Computed values

TaRuRhGa (I-4m2)
functional: r2SCAN+SOC
volume per atom: 14.7 Å³/atom

MnRu2As (Fm-3m, #225)
functional: PET-OMat-S (machine-learned potential)
volume per atom: 13.8 Å³/atom